DFT results

compound; symmetry; case; method; remark; result
(100)-oriented Ag2Sn surface; No. 139; 7.3 Å film; HISS+SOC; -; DOS near EF (about ±0.2 eV) 0.352 states/eV per atom
(110)-oriented IrPtNi3Al5 surface; No. 99; 6.2 Å film; DFT (PBEsol); doubtful; DOS near EF (about ±0.2 eV) 0.429 states/eV per atom
WRu2; I41/amd; (001) surface, 5.9 Å film; hybrid DFT (HSE06); -; DOS near EF (about ±0.2 eV) 0.869 states/eV per atom
CrAl2; -; (001) surface slab, about 12 Å thick, with Ga for the outermost Al; DFT (PBEsol); -; "DOS near EF (about ±0.2 eV) 0.634 states/eV per atom; spin polarisation of the electronic states near the Fermi level 26.05 %; maximum spin magnetic moment on a single atom 3.018 μB"